5-coordinated surface site of CrF3 (01-12), top Cr atom (originally bonded to 5 F) carrying 2 Cl (the surface has 2 F fewer), surface unit cell of 1.27 nm²; r²SCAN+rVV10 (remark: a state may be metastable); Bader net atomic charge (NAC) of Cr: 1.94 e; summed ligand Bader charge: -1.09 e; displacement of the Cr atom toward the vacuum: 0.11 Å; bond length from the Cr atom to its nearest bonded surface atom: 1.88 Å; N_b(Cr–surface), remaining: 4